At the r2SCAN + spin-orbit coupling level, CdHgO2 in C2/m (remark: The undoped crystal's own electrons and holes change the coefficient by 10 μV/K or more up to 10¹⁸ per cm³ at 900 K, and the second set's often at heavier doping and lower temperature too. Those values hang on the gap, and on giving electrons and holes the same relaxation time. r2SCAN usually makes a gap too narrow. HSE06 gives these bands a gap of 1.97 eV) shows an electrical conductivity per relaxation time σ/τ of the undoped material at 600 K of 0.00070 ×10¹⁸ per Ω m s and an electrical conductivity per relaxation time σ/τ of the undoped material at 900 K of 0.033 ×10¹⁸ per Ω m s.